First-principles data

r2SCAN gives Fe5Co4 (space group I4/mmm) (remark: 54% if the elements aren't told apart) a largest {hkl} Wulff area fraction of 33 %.